First-principles data

| Compound | Space group | System | Theory | Result |
|---|---|---|---|---|
| tetragonal In$_{5}$CuCa | P4/mmm | - | r2SCAN | r2SCAN electron-phonon resistivity at 300 K in the lowest-resistivity direction, including any SOC correction 14.74 μΩ-cm |
| trigonal Ru$_{3}$Zr$_{2}$Y | P-3m1 | spin-orbit: if heavy | r2SCAN | r2SCAN electron-phonon resistivity at 300 K in the lowest-resistivity direction, including any SOC correction 3.96 μΩ-cm; ratio of worst-direction to best-direction resistivity in r2SCAN, after any SOC correction 1.12; electrical resistivity due to phonon scattering at 77 K in the Ziman approximation, using r2SCAN with any correction for spin-orbit interaction 0.64 μΩ-cm; phonon-limited TCR at 300 K (r2SCAN, including any SOC correction) 0.363 % per K; electron transport relaxation time τ$_{tr}$ at 300 K (Drude model, r2SCAN, incl. any SOC correction) 42.8 fs; ω$_{p}$ (r2SCAN + SOC correction, if any) 5.18 eV |
| trigonal La$_{6}$N$_{5}$ | P-3m1 | spin-orbit: if heavy | r2SCAN | r2SCAN electron-phonon resistivity at 300 K in the lowest-resistivity direction, including any SOC correction 76.17 μΩ-cm; ratio of worst-direction to best-direction resistivity in r2SCAN, after any SOC correction 6.99; resistivity due to phonon scattering at 77 K, calculated with Ziman's formula 14.90 μΩ-cm; phonon-limited TCR at 300 K (r2SCAN, including any SOC correction) 0.379 % per K; electron transport relaxation time τ$_{tr}$ at 300 K (Drude model, r2SCAN, incl. any SOC correction) 7.9 fs; ω$_{p}$ (r2SCAN + SOC correction, if any) 2.40 eV |
| Mg7Ag2 | P-3m1 | - | r2SCAN | r2SCAN electron-phonon resistivity at 300 K in the lowest-resistivity direction, including any SOC correction 6.63 μΩ-cm |
| orthorhombic TiGeSi | Cmcm | - | r2SCAN | r2SCAN electron-phonon resistivity at 300 K in the lowest-resistivity direction, including any SOC correction 15.08 μΩ-cm |
| V2B | I4/m | - | r2SCAN | r2SCAN electron-phonon resistivity at 300 K in the lowest-resistivity direction, including any SOC correction 16.61 μΩ-cm |
| Ti3TcRh2 | P-3m1 | spin-orbit: if heavy | r2SCAN | r2SCAN electron-phonon resistivity at 300 K in the lowest-resistivity direction, including any SOC correction 23.18 μΩ-cm; ratio of worst-direction to best-direction resistivity in r2SCAN, after any SOC correction 1.18; electrical resistivity due to phonon scattering at 77 K in the Ziman approximation, using r2SCAN with any correction for spin-orbit interaction 3.28 μΩ-cm; phonon-limited TCR at 300 K (r2SCAN, including any SOC correction) 0.374 % per K; electron transport relaxation time τ$_{tr}$ at 300 K (Drude model, r2SCAN, incl. any SOC correction) 12.0 fs; ω$_{p}$ (r2SCAN + SOC correction, if any) 3.97 eV |
| orthorhombic In$_{4}$AgBa | Cmcm | - | r2SCAN | r2SCAN electron-phonon resistivity at 300 K in the lowest-resistivity direction, including any SOC correction 31.10 μΩ-cm |
| GaTi$_{2}$N MAX phase | - | - | r2SCAN | r2SCAN electron-phonon resistivity at 300 K in the lowest-resistivity direction, including any SOC correction 21.00 μΩ-cm |
| orthorhombic In$_{4}$La | Cmmm | spin-orbit: if heavy | r2SCAN | r2SCAN electron-phonon resistivity at 300 K in the lowest-resistivity direction, including any SOC correction 27.47 μΩ-cm; ratio of worst-direction to best-direction resistivity in r2SCAN, after any SOC correction 1.45; electrical resistivity due to phonon scattering at 77 K in the Ziman approximation, using r2SCAN with any correction for spin-orbit interaction 7.73 μΩ-cm; phonon-limited TCR at 300 K (r2SCAN, including any SOC correction) 0.340 % per K; τ$_{Drude}$(300 K) 7.08 fs; unscreened plasma frequency ω$_{p}$ from the r²SCAN functional 4.48 eV |
| tetragonal Ru$_{2}$SiB$_{2}$ | I4/mmm | - | r2SCAN | r2SCAN electron-phonon resistivity at 300 K in the lowest-resistivity direction, including any SOC correction 37.27 μΩ-cm |
| CrB-type niobium monoboride | - | spin-orbit: if heavy | r2SCAN | r2SCAN electron-phonon resistivity at 300 K in the lowest-resistivity direction, including any SOC correction 8.34 μΩ-cm; ratio of worst-direction to best-direction resistivity in r2SCAN, after any SOC correction 1.53; resistivity due to phonon scattering at 77 K, calculated with Ziman's formula 0.62 μΩ-cm; phonon-limited TCR at 300 K (r2SCAN, including any SOC correction) 0.455 % per K; electron transport relaxation time τ$_{tr}$ at 300 K (Drude model, r2SCAN, incl. any SOC correction) 21.1 fs; ω$_{p}$ (r2SCAN + SOC correction, if any) 4.90 eV |
| tetragonal Rh$_{2}$YSi$_{2}$ | I4/mmm | - | r2SCAN | r2SCAN electron-phonon resistivity at 300 K in the lowest-resistivity direction, including any SOC correction 12.05 μΩ-cm |
| orthorhombic InLa$_{2}$Si$_{2}$ | Pbam | - | r2SCAN | r2SCAN electron-phonon resistivity at 300 K in the lowest-resistivity direction, including any SOC correction 33.39 μΩ-cm |
| Nb2C | P-3m1 | - | r2SCAN | r2SCAN electron-phonon resistivity at 300 K in the lowest-resistivity direction, including any SOC correction 20.80 μΩ-cm |
| orthorhombic molybdenum phosphide (MoP) | Pnma | - | r2SCAN | r2SCAN electron-phonon resistivity at 300 K in the lowest-resistivity direction, including any SOC correction 31.98 μΩ-cm |